## wet-etch step in which aqueous F⁻ breaks the Ge-O bond of Ge(OH)F2-OSiH3 (cluster model for SiGe oxide), 3 added explicit waters, c(etchant) = 1 mol/L, along the associative path
ωB97M-V/C-PCM//B3LYP-D4 results
remark: this method missed its lab check
overall free-energy barrier ΔG‡ (25 °C, largest climb from the reactants or any earlier minimum): 50.2 kJ mol⁻¹
log10(k_Eyring/s⁻¹) per bond at 25 °C with 1 mol/L etchant: 4.0

## hydrolysis of the Si–O bond in the SiO2 cluster model Si(OH)F2-OSiH3 by H2O in aqueous solution, in neat water with 6 additional explicit waters, associative route
LC-ωPBE-D3(BJ)/SMD//B3LYP-D4 results
remark: this method missed its lab check
overall free-energy barrier ΔG‡ (25 °C, largest climb from the reactants or any earlier minimum): 32.8 kJ mol⁻¹
decadic logarithm of the Eyring–Polanyi rate per bond in s⁻¹ at 25 °C in neat water: 7.0

## reaction of the NH2O⁻ ion with GeH(SiH3)2-H (a cluster model of SiGe) in water that breaks the Ge-H bond, 3 extra explicit H2O, [etchant] = 1 M, direct route, no adduct
PBE0-D3(BJ)/SMD//B3LYP-D4 results
remark: this method missed its lab check; ωB97M-V's barriers for Ge and SiGe are far above those from measured etch rates
overall free-energy barrier ΔG‡ (25 °C, largest climb from the reactants or any earlier minimum): 124.1 kJ mol⁻¹
log10(k_Eyring/s⁻¹) per bond at 25 °C with 1 mol/L etchant: -9.0

## Si–O bond scission by H3PO4(aq) at SiF2-O in the SiF2O(SiH2O) ring model of strained SiO2, associative alternative to the lowest reaction path identified, at 1 M etchant with 3 more explicit waters
PBE0-D3(BJ)/SMD//B3LYP-D4 results
remark: this method missed its lab check; rough, as a constrained structure stands in for a saddle
overall free-energy barrier ΔG‡ (25 °C, largest climb from the reactants or any earlier minimum): 30.9 kJ mol⁻¹

## reaction of HBr with In(OH)2(H2O)–SbH2 (model compound for InSb) that cleaves the In–Sb linkage in aqueous solution, explicit solvation by 3 extra waters, 1 molar etchant in preassociated form, bond from metal to entering group formed first
r²SCAN-D4/SMD//B3LYP-D4 results
remark: this method missed its lab check; the metal has fewer neighbors than in many solids, so may react far more easily than its film; the metal may hold too few waters; ωB97M-V's barriers on metals are below measured ones
overall free-energy barrier ΔG‡ (25 °C, largest climb from the reactants or any earlier minimum): 125.5 kJ mol⁻¹
log10 of the pseudo-first-order Eyring rate constant per bond in s⁻¹ at 25 °C and 1 mol/L preassociated etchant: -9.2

## solution-phase Si–Br scission by HF (halogen-etched silicon model cluster Si(SiH3)3–Br, water as solvent), 4 added explicit waters, c(etchant) = 1 mol/L, along the associative path
r²SCAN-D4/SMD//B3LYP-D4 results
remark: this method missed its lab check; rough, as its top isn't a saddle
overall free-energy barrier ΔG‡ (25 °C, largest climb from the reactants or any earlier minimum): 33.2 kJ mol⁻¹
log10(k_Eyring/s⁻¹) per bond at 25 °C with 1 mol/L etchant: 7.0

## the aqueous cleavage of the Si-N bond of Si(NH2)2(OH)-NHSiH3 (a cluster model of silicon nitride) by H3PO4, 2 further explicit waters, etchant at 1 mol/L, an alternative to the lowest path found, associative path
ωB97M-V/SMD//B3LYP-D4 results
remark: this method missed its lab check; rough, as a constrained structure stands in for a saddle; ωB97M-V's Si-N barriers are far below those from measured etch rates
overall free-energy barrier ΔG‡ (25 °C, largest climb from the reactants or any earlier minimum): 61.5 kJ mol⁻¹

## acid hydrolysis of the Si–Si bond in the silicon cluster model SiH2F-SiH3 by H3O⁺ in aqueous solution, microsolvated by 3 extra waters, 1 mol/L etchant, direct reaction without forming an adduct, not the most favorable path found
r²SCAN-D4/SMD//B3LYP-D4 results
remark: this method missed its lab check; probably too high, as the hydronium must stay beside the bond
overall free-energy barrier ΔG‡ (25 °C, largest climb from the reactants or any earlier minimum): 146.4 kJ mol⁻¹

## reaction in water in which H2O2, acting with the F⁻ anion, oxidizes the Si–Ge bond of SiH(GeH3)(OH)-GeH3 (a molecular model of SiGe), 3 extra waters included explicitly, relative to the preassociated etchant at 1 M, multistep oxidation path
ωB97M-V/SMD//B3LYP-D4 results
remark: this method missed its lab check; ωB97M-V's barriers for Ge and SiGe are far above those from measured etch rates
overall free-energy barrier ΔG‡ (25 °C, largest climb from the reactants or any earlier minimum): 67.5 kJ mol⁻¹
log10 of the pseudo-first-order Eyring rate constant per bond in s⁻¹ at 25 °C and 1 mol/L preassociated etchant: 1.0

## HF2⁻-induced Si–O bond scission in Si(CH3)(OH)2–OSiH3 (low-k OSG cluster model) in aqueous solution, 1 M etchant, no further explicit water, associative path
PBE0-D3(BJ)/SMD//B3LYP-D4 results
remark: this method missed its lab check; with so few waters the barrier may be far off
overall free-energy barrier ΔG‡ (25 °C, largest climb from the reactants or any earlier minimum): 52.4 kJ mol⁻¹
log10(k_Eyring/s⁻¹) per bond at 25 °C with 1 mol/L etchant: 3.6

## Ge-Si bond oxidation in an aqueous medium with H2O2 as the oxidizing agent (SiGe represented by a GeH2(SiH3)-SiH3 cluster), etchant 1 mol dm⁻³, 1 additional explicit solvent water, stepwise oxidation
ωB97M-V/SMD//B3LYP-D4 results
remark: this method missed its lab check; ωB97M-V's barriers for Ge and SiGe are far above those from measured etch rates
overall free-energy barrier ΔG‡ (25 °C, largest climb from the reactants or any earlier minimum): 140.3 kJ mol⁻¹
log10(k_Eyring/s⁻¹) per bond at 25 °C with 1 mol/L etchant: -11.8
per-bond log_10(k_TST/L mol⁻¹ s⁻¹) at 25 °C in the dilute limit: -11.8

## aqueous cleavage of the Si-O bond of Si(OH)3-OAl(OH)3⁻ (a cluster model of a silicate of Al) by F⁻, associative alternative to the lowest reaction path identified, at 1 M etchant with 3 more explicit waters
ωB97M-V/SMD//B3LYP-D4 results
remark: this method missed its lab check; continuum solvation is poor at so high a charge; the metal has fewer neighbors than in many solids, so may react far more easily than its film; the metal may hold too few waters; forms with a further bridge, which can be much lower, were left out
overall free-energy barrier ΔG‡ (25 °C, largest climb from the reactants or any earlier minimum): 99.9 kJ mol⁻¹

## Ge-Si bond oxidation in an aqueous medium with H2O2 as the oxidizing agent (SiGe represented by a GeF3-SiH3 cluster), with 3 extra water molecules treated explicitly, 1 mol L⁻¹ etchant, oxidation via a multistep mechanism
LC-ωPBE-D3(BJ)/SMD//B3LYP-D4 results
remark: this method missed its lab check; ωB97M-V's barriers for Ge and SiGe are far above those from measured etch rates
free energy of activation ΔG_act (25 °C, max. rise from reactants or any prior minimum, even off-path): 84.4 kJ mol⁻¹
log10(k_Eyring/s⁻¹) per bond at 25 °C with 1 mol/L etchant: -2.0

## cleavage of the Si-C bond in SiF3-CF3 by aqueous HF2⁻, a cluster model for as-deposited and plasma-treated low-k dielectrics, etchant conc. 1 M, 3 added explicit waters, 2nd alternate to the lowest path located, associative type
PBE0-D3(BJ)/SMD//B3LYP-D4 results
remark: this method missed its lab check; rough, as a constrained structure stands in for a saddle
overall free-energy barrier ΔG‡ (25 °C, largest climb from the reactants or any earlier minimum): 110.6 kJ mol⁻¹

## NH2O⁻-mediated Si–N bond breaking in the Si(NH2)3-N(SiH3)2 cluster model of silicon nitride in water, 3 added explicit waters, c(etchant) = 1 mol/L, along the associative path
ωB97M-V/C-PCM//B3LYP-D4 results
remark: this method missed its lab check; ωB97M-V's Si-N barriers are far below those from measured etch rates
overall free-energy barrier ΔG‡ (25 °C, largest climb from the reactants or any earlier minimum): 55.5 kJ mol⁻¹
log10(k_Eyring/s⁻¹) per bond at 25 °C with 1 mol/L etchant: 3.1

## Ta–N bond cleavage in TaO(OH)2-NHTaO(OH)2 (a cluster model of an oxidized tantalum nitride surface) by H3PO4 in aqueous solution, microsolvated by 3 extra waters, 1 mol/L etchant, metal binds the entering ligand first
LC-ωPBE-D3(BJ)/SMD//B3LYP-D4 results
remark: this method missed its lab check; another path, with a much lower barrier, may be taken instead; rough, as its top isn't a saddle; the metal has fewer neighbors than in many solids, so may react far more easily than its film; the metal may hold too few waters; ωB97M-V's barriers on metals are below measured ones; forms with a further bridge, which can be much lower, were left out
overall free-energy barrier ΔG‡ (25 °C, largest climb from the reactants or any earlier minimum): 49.3 kJ mol⁻¹
log10(k_Eyring/s⁻¹) per bond at 25 °C with 1 mol/L etchant: 4.1

## the aqueous oxidation of the Si-H bond of SiF3-H by H2O2 with HCl, 3 further explicit waters, etchant at 1 mol/L, its parts already together, multistep oxidation
LC-ωPBE-D3(BJ)/SMD//B3LYP-D4 results
remark: this method missed its lab check
overall free-energy barrier ΔG‡ (25 °C, largest climb from the reactants or any earlier minimum): 111.5 kJ mol⁻¹
log10 of the pseudo-first-order Eyring rate constant per bond in s⁻¹ at 25 °C and 1 mol/L preassociated etchant: -6.7

## scission by HF(aq) with H3PO4(aq) of the Si–N bond in the Si(NH2)3-NHSiH3 cluster model of SiN_x, 3 additional explicit water molecules, 1 M preassociated etchant, associative pathway
r²SCAN-D4/SMD//B3LYP-D4 results
remark: this method missed its lab check; probably overstates the barrier, as another protonated group would leave first; a deeper minimum may come first, from which it would be higher; ωB97M-V's Si-N barriers are far below those from measured etch rates
overall free-energy barrier ΔG‡ (25 °C, largest climb from the reactants or any earlier minimum): 43.1 kJ mol⁻¹
log10 of the pseudo-first-order Eyring rate constant per bond in s⁻¹ at 25 °C and 1 mol/L preassociated etchant: 5.2

## aqueous cleavage of the Ge-O bond of Ge(GeH3)2(OH)-OGeH3 (a cluster model of germanium's native oxide) by H2O2 (keeping its O-O bond), 3 added explicit waters, c(etchant) = 1 mol/L, along the associative path
ωB97M-V/C-PCM//B3LYP-D4 results
remark: this method missed its lab check
overall free-energy barrier ΔG‡ (25 °C, largest climb from the reactants or any earlier minimum): 96.0 kJ mol⁻¹
log10(k_Eyring/s⁻¹) per bond at 25 °C with 1 mol/L etchant: -4.0

## splitting of the silicon model compound Si(SiH3)F2-SiH3 at the Si-Si bond by the OH⁻ anion in water, associative alternative to the lowest reaction path identified, at 1 M etchant with 4 more explicit waters
ωB97M-V/SMD//B3LYP-D4 results
remark: this method missed its lab check
overall free-energy barrier ΔG‡ (25 °C, largest climb from the reactants or any earlier minimum): 42.6 kJ mol⁻¹

## aqueous cleavage of the Si-O bond of Si(OH)3-OB(OH)2 (a cluster model of borosilicate glass) by HO2⁻ (keeping its O-O bond), 3 added explicit waters, c(etchant) = 1 mol/L, along the associative path
LC-ωPBE-D3(BJ)/SMD//B3LYP-D4 results
remark: this method missed its lab check
overall free-energy barrier ΔG‡ (25 °C, largest climb from the reactants or any earlier minimum): 57.4 kJ mol⁻¹
log10(k_Eyring/s⁻¹) per bond at 25 °C with 1 mol/L etchant: 2.7

## Si–H oxidation in Si(SiH3)3–H (Si cluster model) by H2O2(aq), 1 further explicit water, etchant at 1 mol/L, an alternative to the lowest path found, one-step oxidation
DLPNO-CCSD(T)/CBS//B3LYP-D4 plus ωB97M-V/SMD solvation results
remark: this method missed its lab check; a closed shell was kept, though an open one is lower
overall free-energy barrier ΔG‡ (25 °C, largest climb from the reactants or any earlier minimum): 137.8 kJ mol⁻¹

## acid hydrolysis of the Si–C bond in the low-k organosilicate cluster model Si(OH)3-CH3 by aqueous H3O⁺, 4 extra explicit H2O, [etchant] = 1 M, dissociative mechanism
PBE0-D3(BJ)/SMD//B3LYP-D4 results
remark: this method missed its lab check; a structure keeps a stray imaginary mode; probably too high, as the hydronium must stay beside the bond
overall free-energy barrier ΔG‡ (25 °C, largest climb from the reactants or any earlier minimum): 159.9 kJ mol⁻¹
log10(k_Eyring/s⁻¹) per bond at 25 °C with 1 mol/L etchant: -15.2

## the aqueous cleavage of the In-P bond of In(OH)2(H2O)-PH2 (a cluster model of InP) by acid hydrolysis with H3O⁺, 4 further explicit waters, etchant at 1 mol/L, hydrolysis
LC-ωPBE-D3(BJ)/SMD//B3LYP-D4 results
remark: this method missed its lab check; the metal has fewer neighbors than in many solids, so may react far more easily than its film; the metal may hold too few waters; ωB97M-V's barriers on metals are below measured ones
overall free-energy barrier ΔG‡ (25 °C, largest climb from the reactants or any earlier minimum): 77.9 kJ mol⁻¹
log10(k_Eyring/s⁻¹) per bond at 25 °C with 1 mol/L etchant: -0.8